First-principles data

- reaction Ti(cyclo[CCHCHCHCHCH])* → Ti* + cyclo[CCHCHCHCHCH]* on Si-terminated TiSi(210) (axes b < c < a): RPBE//rev-vdW-DF2 (remark: this method puts whole depositions too far uphill) energy change of the surface reaction, each species adsorbed on its own 1.75 eV
- gas-phase dissociative ionization e⁻ + Zr(OMe)4(NH3) → Zr(OMe)4⁺ + NH3 + 2 e⁻: PBE0-D3(BJ)//ωB97X-D3(BJ) (remark: not checked against measurements) thermodynamic energy threshold E_thr at 0 K 9.32 eV
- fluorite-type CoSi2 [Fm-3m, No. 225], Ti_Co: r²SCAN (remark: not checked against measurements) lowest principal elastic dipole moment (positive sign: defect expands the lattice) 1.3 eV, median of the three elastic dipole tensor eigenvalues (positive when the crystal tends to expand) 19.4 eV, maximum eigenvalue of the elastic dipole tensor Pij (positive = expansive) 19.4 eV
- TaCl5 adsorbed on Mo(110)-(2×1)-O with 0.5 ML O in threefold hollows, coverage 0.89 per nm², intact: r²SCAN+rVV10 (remark: at best metastable, as a reacted form is lower in r2SCAN+rVV10) Bader net charge on the adsorbed molecule or its fragments -0.11 e, ΔWF on adsorption -0.12 eV